Relaxed structures from a DFT study of interstitial H near the interface of amorphous HfO2 on monolayer WS2

They can include metastable forms and reference structures, such as a clean host or a free molecule. Learned potentials proposed many of the starting structures, and made any amorphous part.

A periodic cell (H9Hf46O96S32W16, charge -1), relaxed in r2SCAN+rVV10:
199
Lattice="12.6808 0 0 0 10.9819 0 0 0 19.6542" pbc="T T T"
S 1.289 1.397 1.514
S 4.443 1.4 1.518
S 7.615 1.399 1.494
S 10.804 1.41 1.51
S 2.863 4.134 1.532
S 6.029 4.135 1.502
S 9.218 4.124 1.494
S 12.39 4.126 1.498
S 1.296 6.88 1.492
S 4.437 6.898 1.522
S 7.619 6.883 1.482
S 10.802 6.87 1.469
S 2.882 9.646 1.503
S 6.032 9.646 1.521
S 12.399 9.644 1.471
S 9.215 9.657 1.498
W 9.207 5.966 3.04
W 1.292 8.714 3.048
W 10.815 8.71 3.024
W 2.865 0.483 3.087
W 6.035 0.487 3.079
W 9.205 0.493 3.061
W 12.384 0.472 3.068
W 1.282 3.221 3.094
W 4.455 3.226 3.086
W 7.625 3.231 3.06
W 10.801 3.236 3.073
W 2.87 5.971 3.081
W 6.039 5.974 3.059
W 12.388 5.967 3.052
W 4.455 8.723 3.08
W 7.621 8.714 3.05
S 1.265 1.38 4.644
S 7.622 1.405 4.634
S 10.782 1.392 4.633
S 6.05 4.152 4.63
S 9.206 4.154 4.627
S 12.379 4.16 4.64
S 1.283 6.89 4.628
S 4.465 6.887 4.637
S 7.632 6.889 4.61
S 10.787 6.884 4.588
S 2.862 9.624 4.639
S 6.052 9.63 4.642
S 9.225 9.608 4.575
S 12.388 9.607 4.597
S 4.454 1.396 4.653
S 2.877 4.144 4.657
H 9.027 10.101 6.718
H 11.217 7.442 7.006
O 2.489 2.053 7.233
H 9.007 3.409 7.176
O 12.044 2.582 7.345
O 11.877 10.671 7.272
O 12.106 7.524 7.373
O 9.138 10.787 7.385
H 6.295 5.426 7.46
Hf 10.704 1.206 7.585
O 1.591 4.779 7.622
O 6.717 6.296 7.574
O 3.639 6.627 7.66
O 5.328 3.88 7.817
O 4.304 9.806 7.834
O 8.935 2.804 7.935
O 1.897 9.797 7.97
Hf 3.096 0.539 8.338
O 5.172 1.1 8.281
Hf 1.03 2.869 8.348
Hf 3.593 4.729 8.299
O 10.992 5 8.342
Hf 12.638 9.297 8.411
O 7.571 8.972 8.516
Hf 0.091 5.829 8.58
Hf 3.241 8.238 8.646
Hf 6.594 2.592 8.692
Hf 5.977 10.207 8.872
O 1.279 7.53 9.058
O 7.5 0.675 9.282
O 1.036 1.129 9.307
Hf 7.212 7.035 9.288
O 10.705 8.849 9.435
O 10.467 0.723 9.48
O 9.119 6.446 9.456
Hf 9.1 10.057 9.452
O 2.965 3.196 9.597
O 7.485 4.405 9.584
Hf 9.612 4.409 9.635
O 5.3 8.094 9.584
O 0.55 4.266 9.888
O 3.731 5.532 10.183
O 3.164 0.191 10.338
O 0.429 9.727 10.358
O 12.19 6.553 10.467
O 5.949 2.541 10.553
O 11.106 3.19 10.605
O 3.05 8.293 10.763
O 5.78 10.574 10.8
O 8.457 8.546 10.902
Hf 10.221 7.356 10.997
O 8.549 2.646 11.052
O 6.509 6.227 11.117
Hf 1.157 0.54 11.206
Hf 0.855 7.968 11.187
Hf 4.625 6.985 11.3
Hf 10.315 1.569 11.378
O 10.252 5.339 11.399
O 8.883 10.934 11.361
Hf 7.101 1.063 11.47
Hf 2.991 3.968 11.48
Hf 6.872 4.159 11.594
Hf 12.204 4.676 11.665
Hf 4.034 10.197 11.884
O 1.543 5.369 11.974
O 1.798 2.303 12.103
O 12.052 0.76 12.237
O 11.642 8.282 12.168
O 4.923 4.239 12.312
O 5.225 8.607 12.504
O 2.062 10.239 12.492
Hf 8.31 9.301 12.828
O 9.299 7.39 13.042
O 1.497 7.88 13.032
O 4.544 0.645 13.068
O 6.867 2.425 13.085
O 8.221 4.66 13.072
O 3.754 6.562 13.121
O 7.132 10.857 13.213
O 9.832 1.707 13.358
O 12.279 3.528 13.369
O 12.182 6.099 13.562
O 9.991 9.849 13.582
O 2.848 3.983 13.697
Hf 1.833 6.066 13.978
Hf 11.096 7.903 14.147
Hf 11.216 0.395 14.232
Hf 1.334 2.597 14.164
O 6.027 5.953 14.186
Hf 5.012 7.735 14.345
Hf 8.548 3.001 14.358
Hf 8.058 6.273 14.423
O 7.181 8.305 14.425
Hf 1.615 9.457 14.387
Hf 5.907 0.87 14.49
Hf 4.691 4.431 14.481
O 12.264 9.577 14.633
O 1.668 0.556 14.675
O 3.576 9.141 14.831
Hf 11.579 4.74 15.123
O 9.978 6.083 15.145
O 4.812 2.477 15.19
O 0.983 4.576 15.256
O 12.451 1.832 15.441
O 1.502 7.539 15.363
O 7.761 4.503 15.532
O 3.483 5.814 15.46
O 7.526 1.754 15.58
O 10.165 3.263 15.575
O 5.689 10.281 15.699
O 10.191 0.543 15.869
O 9.886 8.663 15.891
O 2.289 2.603 16.124
O 11.984 6.767 16.129
O 5.217 7.759 16.374
O 7.859 6.892 16.505
O 5.307 4.503 16.629
Hf 7.076 8.836 16.598
O 1.629 9.699 16.644
Hf 1.222 0.766 16.746
Hf 3.892 9.545 16.856
Hf 4.231 2.463 17.142
O 11.921 4.267 17.072
Hf 10.191 7.073 17.105
O 8.05 10.457 17.114
Hf 0.838 7.771 17.199
O 3.308 0.546 17.329
Hf 11.164 2.209 17.278
Hf 1.256 4.032 17.258
Hf 7.237 5.03 17.376
Hf 3.842 6.034 17.432
Hf 10.246 10.191 17.384
O 12.056 0.179 17.521
Hf 7.718 1.478 17.554
O 1.627 5.974 17.794
O 3.08 7.951 17.821
O 5.767 1.503 17.965
O 0.546 2.307 18.048
O 11.631 8.397 17.961
O 3.268 4.046 18.064
O 7.774 3.36 18.169
O 9.264 5.529 18.166
O 5.643 9.399 18.16
O 9.652 1.06 18.275
O 8.975 8.462 18.277
H 9.729 4.701 18.451
O 5.704 6.101 18.533
H 5.844 10.267 18.541
H 10.592 3.274 18.797
H 5.874 6.919 19.015
H 8.883 8.288 19.219

A periodic cell (H9Hf46O96S32W16, charge +1), relaxed in r2SCAN+rVV10:
199
Lattice="12.6808 0 0 0 10.9819 0 0 0 19.6542" pbc="T T T"
S 1.397 1.41 1.53
S 4.541 1.415 1.535
S 7.707 1.41 1.495
S 10.91 1.415 1.523
S 9.322 4.135 1.505
S 12.501 4.141 1.515
S 6.123 4.151 1.515
S 1.403 6.892 1.511
S 4.534 6.913 1.547
S 7.71 6.893 1.49
S 10.908 6.88 1.472
S 2.987 9.659 1.521
S 6.128 9.658 1.534
S 9.32 9.666 1.488
S 12.51 9.652 1.481
S 2.969 4.15 1.556
W 9.308 5.983 3.041
W 10.916 8.72 3.023
W 2.968 0.494 3.104
W 6.136 0.5 3.089
W 9.302 0.501 3.057
W 12.489 0.481 3.079
W 1.386 3.233 3.11
W 4.558 3.238 3.105
W 7.723 3.241 3.061
W 10.906 3.246 3.083
W 2.972 5.984 3.106
W 6.139 5.986 3.075
W 12.49 5.981 3.063
W 1.398 8.725 3.065
W 4.557 8.736 3.101
W 7.725 8.726 3.052
S 7.726 1.418 4.636
S 10.876 1.398 4.635
S 6.158 4.163 4.643
S 9.307 4.166 4.627
S 1.38 6.903 4.648
S 7.737 6.904 4.618
S 10.883 6.899 4.591
S 9.328 9.62 4.573
S 12.485 9.616 4.606
S 1.363 1.39 4.655
S 4.557 1.406 4.67
S 2.979 4.155 4.679
S 12.478 4.171 4.651
S 4.57 6.901 4.659
S 2.963 9.636 4.659
S 6.161 9.643 4.653
H 9.007 10.095 6.71
H 11.231 7.425 6.999
O 2.469 2.028 7.238
H 8.997 3.395 7.179
O 12.033 2.567 7.348
O 11.861 10.645 7.287
H 6.277 5.41 7.431
O 12.108 7.501 7.395
O 9.117 10.78 7.379
Hf 10.695 1.189 7.576
O 1.564 4.754 7.622
O 6.688 6.283 7.562
O 3.615 6.614 7.623
O 5.308 3.864 7.794
O 4.283 9.78 7.839
O 8.922 2.798 7.944
O 1.881 9.765 7.989
Hf 3.076 0.511 8.335
O 5.148 1.079 8.278
Hf 1.018 2.844 8.347
Hf 3.573 4.722 8.26
O 10.997 4.964 8.377
Hf 12.626 9.278 8.428
O 7.542 8.957 8.498
Hf 0.084 5.811 8.585
Hf 3.23 8.204 8.648
Hf 6.563 2.577 8.67
Hf 5.955 10.191 8.863
O 1.275 7.496 9.085
O 7.478 0.663 9.281
O 1.008 1.102 9.309
Hf 7.176 7.026 9.269
O 9.086 6.411 9.447
O 10.676 8.83 9.44
Hf 9.073 10.045 9.432
O 10.443 0.712 9.478
O 2.967 3.185 9.58
O 7.45 4.381 9.58
Hf 9.582 4.381 9.634
O 5.269 8.065 9.589
O 0.597 4.249 9.939
O 3.657 5.559 10.148
O 3.136 0.183 10.344
O 0.415 9.687 10.388
O 5.926 2.523 10.542
O 12.155 6.533 10.467
O 11.105 3.173 10.611
O 3.031 8.286 10.788
O 5.761 10.553 10.799
O 8.41 8.523 10.876
Hf 10.181 7.337 10.96
O 8.536 2.638 11.059
O 6.473 6.208 11.108
Hf 1.141 0.514 11.2
Hf 0.86 7.915 11.196
Hf 4.592 6.952 11.31
Hf 7.075 1.049 11.448
Hf 10.281 1.557 11.358
Hf 2.881 4.004 11.418
O 10.227 5.321 11.407
O 8.856 10.91 11.352
Hf 6.811 4.15 11.565
Hf 12.168 4.668 11.651
Hf 4.009 10.171 11.87
O 1.478 5.461 11.981
O 1.734 2.316 12.1
O 12.023 0.742 12.249
O 11.609 8.249 12.168
O 4.835 4.255 12.272
O 5.21 8.584 12.503
O 2.049 10.246 12.517
Hf 8.235 9.281 12.786
O 8.169 4.663 13.048
O 9.255 7.381 13.015
O 4.515 0.602 13.086
O 6.825 2.424 13.076
O 1.484 7.897 13.065
O 3.728 6.548 13.156
O 7.114 10.864 13.212
O 9.786 1.664 13.36
O 12.258 3.572 13.41
O 9.93 9.812 13.58
O 2.742 4.032 13.684
O 12.164 6.144 13.651
Hf 1.778 6.085 14.005
Hf 1.296 2.616 14.139
Hf 11.042 7.919 14.085
Hf 11.167 0.326 14.158
O 5.993 5.942 14.198
Hf 8.499 3.005 14.301
Hf 5.002 7.741 14.349
Hf 4.61 4.463 14.425
Hf 8.02 6.266 14.394
O 7.155 8.299 14.406
Hf 1.6 9.461 14.401
Hf 5.878 0.885 14.475
O 12.233 9.556 14.625
O 1.718 0.576 14.673
O 3.553 9.122 14.87
O 4.783 2.519 15.141
O 9.952 6.155 15.15
Hf 11.537 4.799 15.169
O 0.912 4.59 15.344
O 12.44 1.722 15.428
O 1.398 7.551 15.408
O 10.175 3.253 15.497
O 7.784 4.505 15.531
O 3.428 5.829 15.485
O 7.529 1.765 15.586
O 5.724 10.301 15.716
O 10.301 0.46 15.924
O 9.709 8.733 15.95
O 2.269 2.645 16.121
O 11.928 6.672 16.327
O 5.238 7.794 16.378
O 7.812 6.891 16.476
O 5.263 4.5 16.626
Hf 7.094 8.87 16.599
Hf 1.366 0.785 16.7
O 1.602 9.728 16.669
Hf 3.921 9.532 16.872
Hf 11.181 2.165 17.048
Hf 4.244 2.551 17.111
Hf 10.089 7.107 17.114
O 11.794 4.158 17.177
Hf 0.78 7.777 17.237
O 3.363 0.571 17.274
Hf 1.208 4.037 17.308
Hf 7.167 5.071 17.348
O 8.028 10.543 17.289
Hf 10.093 10.155 17.44
Hf 3.784 6.042 17.453
Hf 7.699 1.591 17.567
O 12.067 0.127 17.705
O 1.561 5.984 17.841
O 3.043 7.953 17.807
O 11.48 8.501 17.942
O 5.76 1.639 17.97
O 0.522 2.241 18
O 3.209 4.069 18.069
O 9.725 1.32 18.209
O 7.819 3.462 18.194
O 5.655 9.373 18.173
O 9.132 5.671 18.263
O 8.806 8.449 18.284
O 5.646 6.115 18.523
H 12.302 0.206 18.642
H 5.883 10.186 18.645
H 9.497 4.892 18.698
H 5.813 6.934 19.008
H 8.628 8.222 19.203

A periodic cell (H9Hf46O96S32W16, charge +1), relaxed in r2SCAN+rVV10:
199
Lattice="12.6808 0 0 0 10.9819 0 0 0 19.6542" pbc="T T T"
S 1.385 1.388 1.548
S 7.695 1.388 1.53
S 6.116 4.128 1.536
S 9.31 4.116 1.534
S 12.488 4.121 1.541
S 1.39 6.871 1.53
S 7.702 6.877 1.511
S 10.897 6.863 1.498
S 2.974 9.636 1.539
S 9.306 9.646 1.527
S 12.496 9.629 1.502
S 4.531 1.391 1.555
S 10.898 1.399 1.577
S 2.957 4.126 1.572
S 4.525 6.891 1.561
S 6.118 9.636 1.558
W 2.955 0.473 3.122
W 6.122 0.477 3.115
W 9.283 0.477 3.099
W 12.485 0.453 3.101
W 1.375 3.21 3.131
W 4.547 3.216 3.123
W 7.711 3.221 3.091
W 10.895 3.235 3.118
W 2.961 5.963 3.121
W 6.129 5.966 3.094
W 9.296 5.965 3.066
W 12.481 5.961 3.087
W 1.385 8.704 3.084
W 4.545 8.714 3.119
W 7.711 8.704 3.081
W 10.908 8.7 3.053
S 7.723 6.881 4.643
S 10.874 6.877 4.617
S 9.316 9.592 4.606
S 12.479 9.594 4.633
S 1.354 1.367 4.677
S 4.542 1.386 4.691
S 7.707 1.398 4.67
S 10.87 1.378 4.66
S 2.97 4.135 4.696
S 6.143 4.144 4.664
S 9.293 4.152 4.657
S 12.473 4.154 4.678
S 1.373 6.882 4.667
S 4.559 6.878 4.676
S 2.952 9.615 4.676
S 6.144 9.62 4.678
H 9.008 10.102 6.712
H 11.218 7.426 7.028
O 2.459 2.025 7.233
H 9.006 3.403 7.173
O 12.036 2.576 7.343
O 11.866 10.653 7.285
H 6.272 5.422 7.426
O 12.108 7.505 7.395
O 9.119 10.791 7.376
Hf 10.7 1.196 7.576
O 1.565 4.759 7.617
O 6.678 6.298 7.552
O 3.612 6.625 7.612
O 5.305 3.874 7.777
O 4.282 9.783 7.836
O 8.928 2.807 7.938
O 1.882 9.768 7.985
Hf 3.073 0.512 8.332
O 5.144 1.086 8.266
Hf 1.019 2.848 8.349
Hf 3.572 4.733 8.253
O 11.004 4.972 8.374
Hf 12.628 9.283 8.426
O 7.539 8.968 8.488
Hf 0.09 5.819 8.584
Hf 6.56 2.589 8.655
Hf 3.236 8.205 8.654
Hf 5.954 10.202 8.856
O 1.281 7.503 9.086
O 7.474 0.676 9.268
O 1 1.113 9.317
Hf 7.175 7.036 9.262
O 9.087 6.42 9.433
O 10.673 8.835 9.426
Hf 9.072 10.052 9.425
O 10.448 0.712 9.475
O 2.972 3.192 9.568
O 7.447 4.396 9.562
Hf 9.58 4.39 9.626
O 5.267 8.068 9.592
O 0.609 4.257 9.939
O 3.655 5.572 10.135
O 3.124 0.177 10.336
O 0.412 9.694 10.382
O 5.92 2.541 10.524
O 12.156 6.543 10.463
O 11.11 3.182 10.598
O 3.037 8.284 10.801
O 5.752 10.571 10.789
O 8.408 8.531 10.864
O 8.539 2.655 11.036
Hf 10.179 7.345 10.95
O 6.485 6.223 11.101
Hf 1.127 0.515 11.209
Hf 0.859 7.923 11.197
Hf 10.286 1.566 11.346
Hf 4.598 6.938 11.322
O 8.851 10.921 11.339
Hf 7.075 1.066 11.428
Hf 2.878 4.009 11.41
O 10.224 5.329 11.399
Hf 6.812 4.165 11.55
Hf 12.171 4.678 11.643
Hf 3.998 10.157 11.851
O 1.488 5.473 11.974
O 1.751 2.31 12.094
O 11.601 8.273 12.147
O 12.007 0.752 12.267
O 4.837 4.309 12.251
O 5.234 8.589 12.495
O 2.041 10.245 12.514
Hf 8.222 9.294 12.773
O 6.807 2.444 13.046
O 8.164 4.684 13.043
O 9.254 7.396 13.008
O 4.473 0.6 13.07
O 1.478 7.898 13.064
O 3.737 6.569 13.181
O 7.092 10.877 13.186
O 9.761 1.685 13.331
O 12.285 3.586 13.383
O 12.169 6.16 13.648
O 9.905 9.834 13.578
O 2.759 4.034 13.672
Hf 1.783 6.084 14.002
Hf 1.317 2.603 14.136
Hf 11.046 7.943 14.066
Hf 11.116 0.361 14.18
O 6.007 5.968 14.207
Hf 8.498 3.028 14.28
Hf 5.844 0.89 14.436
Hf 4.62 4.484 14.426
Hf 8.037 6.291 14.403
Hf 5.022 7.771 14.351
O 7.181 8.329 14.429
Hf 1.593 9.462 14.406
O 12.223 9.597 14.6
O 1.701 0.556 14.698
O 3.558 9.126 14.867
O 4.755 2.525 15.121
Hf 11.553 4.794 15.149
O 9.978 6.172 15.146
O 0.928 4.576 15.329
O 12.422 1.768 15.357
O 1.382 7.541 15.4
O 7.474 1.791 15.53
O 10.173 3.282 15.454
O 7.8 4.53 15.524
O 3.425 5.808 15.503
O 5.732 10.329 15.723
O 10.139 0.593 15.914
O 9.899 8.707 15.909
O 2.249 2.612 16.122
O 11.977 6.574 16.395
O 5.254 7.813 16.381
O 7.847 6.919 16.503
O 5.288 4.493 16.622
Hf 7.093 8.895 16.622
Hf 1.289 0.725 16.739
O 1.638 9.681 16.674
Hf 3.906 9.525 16.876
Hf 11.256 2.13 16.99
Hf 4.195 2.506 17.083
Hf 10.153 7.069 17.118
O 11.808 4.116 17.153
O 3.332 0.55 17.314
Hf 1.217 4.02 17.296
Hf 7.201 5.049 17.347
Hf 0.83 7.739 17.258
O 8.113 10.527 17.269
O 12.054 0.14 17.449
Hf 10.294 10.1 17.364
Hf 7.627 1.533 17.475
Hf 3.811 6.003 17.465
O 3.071 7.923 17.817
O 5.747 1.593 17.928
O 1.615 5.944 17.871
O 11.594 8.457 17.943
O 0.515 2.244 18.004
O 7.869 3.39 18.121
O 3.229 4.023 18.065
O 5.665 9.389 18.182
O 9.735 1.31 18.334
O 9.165 5.636 18.259
O 8.966 8.47 18.284
O 5.681 6.088 18.529
H 9.542 4.851 18.671
H 5.868 10.198 18.671
H 5.849 6.893 19.035
H 8.846 8.286 19.221
H 9.883 1.515 19.272

A periodic cell (H9Hf46O96S32W16, net moment 1 μB), relaxed in r2SCAN+rVV10:
199
Lattice="12.6808 0 0 0 10.9819 0 0 0 19.6542" pbc="T T T"
S 4.416 1.329 1.533
S 7.591 1.309 1.526
S 10.787 1.343 1.531
S 9.204 4.046 1.529
S 6.003 4.058 1.522
S 12.376 4.052 1.547
S 1.271 6.818 1.522
S 4.408 6.821 1.545
S 7.604 6.82 1.503
S 10.783 6.801 1.505
S 2.855 9.576 1.543
S 9.189 9.583 1.549
S 12.376 9.565 1.52
S 1.239 1.294 1.618
S 2.831 4.048 1.564
S 6.005 9.566 1.552
W 2.877 0.41 3.133
W 5.985 0.408 3.105
W 9.213 0.445 3.097
W 12.296 0.38 3.128
W 4.431 3.143 3.11
W 1.258 3.151 3.145
W 7.596 3.151 3.076
W 10.779 3.152 3.115
W 2.836 5.891 3.104
W 6.028 5.902 3.077
W 9.177 5.893 3.066
W 12.373 5.904 3.087
W 1.271 8.637 3.091
W 4.43 8.646 3.108
W 7.583 8.633 3.083
W 10.796 8.63 3.067
S 6.03 4.078 4.645
S 9.173 4.078 4.648
S 7.609 6.812 4.638
S 10.758 6.805 4.625
S 9.19 9.536 4.606
S 1.233 1.288 4.677
S 4.443 1.333 4.701
S 7.589 1.329 4.654
S 10.739 1.34 4.707
S 2.865 4.074 4.686
S 12.356 4.095 4.676
S 1.269 6.815 4.664
S 4.445 6.803 4.651
S 2.847 9.544 4.676
S 12.364 9.512 4.651
S 6.023 9.553 4.669
H 8.975 10.123 6.683
H 11.303 7.457 6.912
H 8.974 3.411 7.151
O 2.481 2.077 7.252
O 11.894 10.694 7.3
O 12.029 2.604 7.378
H 6.263 5.442 7.414
O 12.139 7.535 7.392
O 9.136 10.777 7.376
Hf 10.695 1.217 7.531
O 1.573 4.783 7.634
O 6.671 6.312 7.563
O 3.623 6.636 7.648
O 5.31 3.895 7.801
O 4.293 9.813 7.828
O 8.911 2.841 7.939
O 1.894 9.797 7.99
Hf 3.087 0.546 8.326
O 5.155 1.112 8.274
Hf 3.576 4.743 8.276
Hf 1.021 2.875 8.355
O 11.01 5.005 8.368
Hf 12.641 9.312 8.424
O 7.548 8.982 8.491
Hf 0.096 5.848 8.58
Hf 3.242 8.24 8.644
Hf 6.576 2.612 8.652
Hf 5.965 10.221 8.849
O 1.292 7.528 9.094
O 7.48 0.692 9.264
O 1.032 1.131 9.31
Hf 7.186 7.049 9.258
O 10.428 0.745 9.446
O 9.102 6.448 9.43
O 10.694 8.862 9.437
Hf 9.083 10.072 9.411
O 2.976 3.218 9.606
O 7.457 4.431 9.568
Hf 9.591 4.419 9.612
O 5.283 8.102 9.582
O 0.6 4.276 9.94
O 3.674 5.583 10.168
O 3.158 0.206 10.337
O 0.438 9.719 10.385
O 5.937 2.562 10.526
O 12.179 6.557 10.467
O 11.11 3.211 10.592
O 3.053 8.323 10.785
O 5.774 10.576 10.79
Hf 10.2 7.369 10.943
O 8.426 8.549 10.868
O 8.536 2.677 11.028
O 6.489 6.243 11.1
Hf 1.167 0.548 11.197
Hf 0.881 7.949 11.197
Hf 10.278 1.591 11.312
Hf 4.614 6.991 11.299
O 8.849 10.946 11.329
Hf 7.076 1.082 11.426
Hf 2.913 4.032 11.447
O 10.244 5.356 11.395
Hf 6.827 4.188 11.554
Hf 12.182 4.686 11.644
Hf 4.022 10.193 11.864
O 1.484 5.478 12.001
O 1.774 2.334 12.116
O 11.638 8.271 12.141
O 12.025 0.792 12.191
O 4.865 4.264 12.281
O 5.23 8.613 12.516
O 2.063 10.266 12.512
Hf 8.235 9.316 12.769
O 8.196 4.706 13.033
O 9.275 7.413 13.009
O 4.524 0.639 13.067
O 6.839 2.462 13.059
O 3.754 6.555 13.126
O 1.518 7.914 13.07
O 7.122 10.903 13.197
O 9.81 1.746 13.317
O 12.323 3.638 13.421
O 9.941 9.858 13.513
O 2.772 4.068 13.711
O 12.197 6.196 13.754
Hf 1.792 6.109 14.014
Hf 11.195 0.388 14.1
Hf 11.037 7.998 14.06
Hf 1.325 2.633 14.161
O 6.055 5.975 14.164
Hf 8.504 3.045 14.261
Hf 5.008 7.735 14.348
Hf 4.65 4.509 14.44
Hf 8.084 6.311 14.412
O 7.194 8.331 14.424
Hf 1.601 9.489 14.403
Hf 5.882 0.911 14.46
O 12.249 9.644 14.543
O 1.727 0.583 14.675
O 3.534 9.073 14.87
O 4.782 2.541 15.147
O 10.063 6.243 15.186
Hf 11.62 4.843 15.251
O 12.425 1.757 15.368
O 0.981 4.636 15.4
O 1.234 7.557 15.421
O 10.195 3.361 15.457
O 7.875 4.565 15.51
O 3.483 5.938 15.456
O 7.52 1.811 15.56
O 5.703 10.301 15.669
O 10.172 0.506 15.784
O 9.989 8.725 15.889
O 2.232 2.634 16.128
O 5.251 7.78 16.387
O 5.362 4.592 16.535
O 7.897 6.952 16.509
Hf 7.08 8.884 16.589
Hf 1.28 0.75 16.72
O 1.613 9.729 16.653
O 12.001 6.333 16.76
Hf 10.983 2.103 16.926
Hf 3.924 9.561 16.851
Hf 4.217 2.48 17.101
O 8.095 10.497 17.13
O 3.383 0.543 17.21
Hf 10.201 7.138 17.164
O 12.007 3.786 17.308
Hf 7.252 5.068 17.34
Hf 0.875 7.755 17.308
Hf 1.334 4.075 17.367
Hf 3.916 6.089 17.438
Hf 10.282 10.203 17.373
Hf 7.666 1.512 17.534
O 12.077 0.397 17.55
O 3.064 7.99 17.805
O 1.758 5.966 17.876
O 11.682 8.585 17.857
O 5.749 1.602 17.971
O 3.375 4.098 18.005
O 7.896 3.401 18.076
O 5.664 9.424 18.144
O 9.666 1.226 18.186
O 9.206 5.655 18.242
O 1.323 2.18 18.348
O 9.061 8.552 18.31
O 5.755 6.08 18.534
H 5.853 10.226 18.65
H 9.572 4.931 18.764
H 0.958 1.932 19.21
H 5.937 6.731 19.222
H 8.972 8.488 19.27
